Calculated properties

At the r²SCAN level, WAlGe [P3₂12] shows a bulk modulus of 191 GPa.